crystal	space group	functional	(1/ρ)(dρ/dT) at 300 K [% per K]	electrical resistivity at 77 K [micro-ohm cm]	resistivity of a 8 nm nanowire along the most favorable of the three axes at 300 K [micro-ohm cm]	300 K current-weighted mean free path of conduction electrons [nm]	τ_Drude (300 K) [fs]	electronic thermal conductivity from the Wiedemann–Franz law at 300 K [W/m-K]
rock-salt InTe	-	PBEsol+SOC	0.34	4.1	28	6.4	5.6	39
Ca3Ge4Ir4	I-43m, No. 217	r²SCAN	0.36	32	220	2.9	6.2	4.1